DFT results

We ran HSE (32% exact exchange) defect energies with charge neutrality on Si-doped AlGaN (88% Al, [Si] = 10^17.7 cm⁻³) grown at 1300 °C with Δμ(N) = −1 eV and found that its base-10 logarithm of the conduction-band electron density in cm⁻³ is 17.21, its log₁₀(negative fixed charge density/cm⁻³) is 17.15 and its donor chemical potential relative to saturation is -0.0328 eV.
We ran HSE (32% exact exchange) defect energies with charge neutrality on Si-doped AlGaN (81% Al, [Si] = 10^19.1 cm⁻³) grown at 1050 °C with Δμ(N) = −0.1 eV and found that its base-10 logarithm of the conduction-band electron density in cm⁻³ is 15.35 and its donor chemical potential relative to saturation is 0.403 eV.
We ran r2SCAN (Freysoldt) on Si-doped AlGaN (30% Al, [Si] = 10^19 cm⁻³) grown at 750 °C with Δμ(N) = −1 eV and found that its base-10 logarithm of the conduction-band electron density in cm⁻³ is 18.99 and its donor chemical potential relative to saturation is 0.490 eV.